HfNb<sub>2</sub>Pd<sub>15</sub>Si<sub>3</sub> in Cmmm, orthorhombic
functional: r2SCAN
mean atomic volume: 15 Å³ per atom